one-shot HSE06 on r²SCAN+rVV10 orbitals and geometries predicts that a freestanding Ga2O3 membrane with (100) faces and 6 cation layers, taken from the β polymorph (C2/m) (indexed on a 12.2 × 3.0 × 5.8 Å cell, 2×1 cell, bare, doped with 1 Mg for Ga and 1 interstitial H per 35 Å² cell, dopants in the outermost cation layer) (remark: the same calculation in r2SCAN+rVV10 missed its lab check) has a dopant segregation energy referenced to the mid-film site, negative when segregation is favored of -0.463 eV per Mg.